According to DFT (r2SCAN), the (10-14) surface of SrGa2Sb2O7 [R32] (ending in O over Ga, O and SbO, from the bulk band edges) has a conduction band minimum below the vacuum level of 2.6 eV.
According to DFT (r2SCAN), the (01-1) surface of AgScCr2O8·2H2O [P-1] (ending in H over half a plane of Ag and OH, from the bulk band edges) has a conduction band minimum below the vacuum level of 4.5 eV.
According to hybrid DFT (HSE06), the (01-11) surface of Ba3Zr2TiO9 [P-3m1] (Ba3O3-terminated, with Zr2TiO6 beneath, from the bulk band edges) has a conduction band minimum below the vacuum level of 0.3 eV.
At the DFT (r2SCAN) level, the (211) surface of Mg2ZnN2 [I4/mmm] (Mg-terminated, with N beneath, from the bulk band edges) shows a conduction band minimum below the vacuum level of 3.4 eV.
According to DFT (r2SCAN), the (001) surface of Ba2V3O9 [P21] (O-terminated, with BaO beneath, from the bulk band edges) has a conduction band minimum below the vacuum level of 3.5 eV.
According to DFT (r2SCAN), the (010) surface of CsUO2(SeO3)Cl [P21/c] (ending in half a plane of Cs over O, Cl, 2 O, USe, O, O, O, O, USe, 2 O, Cl, O, 2 Cs and O, from the bulk band edges) has a conduction band minimum below the vacuum level of 4.2 eV.
At the hybrid DFT (HSE06) level, the (010) surface of MgTa2S4 [Imm2] (Mg-terminated, with 2 S beneath, from the bulk band edges) shows a conduction band minimum below the vacuum level of 3.3 eV.
At the hybrid DFT (HSE06) level, the (100) surface of Ba3P4 [Fdd2] (P-terminated, with P and Ba beneath, from the bulk band edges) shows a conduction band minimum below the vacuum level of 2.1 eV.
According to DFT (r2SCAN), the (10-1) surface of LaCuW2O8 [P-1] (O-terminated, with O beneath, from the bulk band edges) has a conduction band minimum below the vacuum level of 4.0 eV.
At the hybrid DFT (HSE06) level, the (10-14) surface of TlTmSe2 [R-3m] (Se-terminated, with TlTm beneath, from the bulk band edges) (remark: 4f levels left out) shows a conduction band minimum below the vacuum level of 2.7 eV.
At the hybrid DFT (HSE06) level, the (001) surface of BaZnCl4 [Pbcn] (ending in Cl over Cl and BaZn, from the bulk band edges) shows a conduction band minimum below the vacuum level of 2.4 eV.
At the hybrid DFT (HSE06) level, the (101) surface of Al4C2SeS [I-4] (terminated by a half layer of Se, with Al beneath, from the bulk band edges) shows a conduction band minimum below the vacuum level of 4.2 eV.
At the hybrid DFT (HSE06) level, the (10-2) surface of silver(I) metaphosphate [P21/c] (O-terminated, with O and AgO beneath, from the bulk band edges) shows a conduction band minimum below the vacuum level of 4.0 eV.
At the DFT (r2SCAN) level, the (010) surface of Sr(AsF6)F [P-1] (F-terminated, with F beneath, from the bulk band edges) shows a conduction band minimum below the vacuum level of 4.1 eV.
According to hybrid DFT (HSE06), the (001) surface of yttrium oxyorthogermanate [C2/c] (Y-terminated, with O beneath, from the bulk band edges) has a conduction band minimum below the vacuum level of 1.0 eV.
According to hybrid DFT (HSE06), the (001) surface of Bi3NbO7 [P-1] (terminated by a half layer of Bi, with O beneath, from the bulk band edges) has a conduction band minimum below the vacuum level of 3.7 eV.
According to hybrid DFT (HSE06), the (010) surface of Ga2SnSe4 [Cccm] (terminated by a half layer of Sn, with Se beneath, from the bulk band edges) has a conduction band minimum below the vacuum level of 3.4 eV.
According to hybrid DFT (HSE06), the (110) surface of IGZO [Cmcm] (ZnGa-terminated, with O beneath, from the bulk band edges) has a conduction band minimum below the vacuum level of 4.5 eV.
According to hybrid DFT (HSE06), the (01-12) surface of magnesium monosulfide [R3m] (terminated by a half layer of S, with Mg, S and Mg beneath, from the bulk band edges) has a conduction band minimum below the vacuum level of 2.6 eV.
According to DFT (r2SCAN), the (110) surface of YBi(AsO4)2 [I-4m2] (terminated by 2 O, with BiAs beneath, from the bulk band edges) has a conduction band minimum below the vacuum level of 3.9 eV.
At the hybrid DFT (HSE06) level, the (11-20) surface of ferric iodate [P63] (terminated by a half layer of Fe, with O beneath, from the bulk band edges) shows a conduction band minimum below the vacuum level of 4.8 eV.
At the hybrid DFT (HSE06) level, the (01-12) surface of LaY2ScSe6 [R3] (terminated by 2 Se, with La beneath, from the bulk band edges) shows a conduction band minimum below the vacuum level of 3.0 eV.
At the DFT (r2SCAN) level, the (100) surface of CdAl4O7 [C2/c] (terminated by a half layer of CdO, with AlO2 beneath, from the bulk band edges) shows a conduction band minimum below the vacuum level of 3.1 eV.
At the r2SCAN+rVV10 level, the (112) surface of Sr4CaTe5 [I4/mmm] (ending in half a plane of CaTe over SrTe, from the bulk band edges) shows a conduction band minimum below the vacuum level of 2.7 eV.
At the hybrid DFT (HSE06) level, the (11-212) surface of SrZnCr2O8 [R-3] (terminated by 2 O (out of SrZnCr2O8), with SrZnCr2O6 (out of SrZnCr2O8) and SrZnCr2O8 beneath, from the bulk band edges) shows a conduction band minimum below the vacuum level of 5.0 eV.
According to r2SCAN+rVV10, the (110) surface of bismuth oxyselenide [C2/c] (Se-terminated, with Bi beneath, from the bulk band edges) has a conduction band minimum below the vacuum level of 3.9 eV.
According to DFT (r2SCAN), the (31-42) surface of Sr7Zr(BO3)6 [R-3] (terminated by 2 O, with O beneath, from the bulk band edges) has a conduction band minimum below the vacuum level of 1.2 eV.
At the r2SCAN+U level, the (100) surface of AgFeV2O7 [P-1] (O-terminated, with O and AgFe beneath, from the bulk band edges) shows a conduction band minimum below the vacuum level of 5.2 eV.
At the DFT (r2SCAN) level, the (101) surface of La3FeO7 [Cmcm] (ending in half a plane of O over O and O, from the bulk band edges) shows a conduction band minimum below the vacuum level of 5.2 eV.
At the hybrid DFT (HSE06) level, the (311) surface of GaMo4Te4Se4 [F-43m] (Mo-terminated, with 2 Se and Mo beneath, from the bulk band edges) shows a conduction band minimum below the vacuum level of 3.5 eV.
According to hybrid DFT (HSE06), the (20-1) surface of Dy4B4O11F2 [C2/c] (ending in BO (out of BOF) over F (out of BOF), O, O, O, B, DyO, Dy2O, DyO, B, O, O, O, BOF, BOF and O, from the bulk band edges) (remark: 4f levels left out) has a conduction band minimum below the vacuum level of 0.6 eV.
According to DFT (r2SCAN), the (010) surface of Bi2Te2O7 [C2/m] (ending in Bi over 2 O, from the bulk band edges) has a conduction band minimum below the vacuum level of 2.3 eV.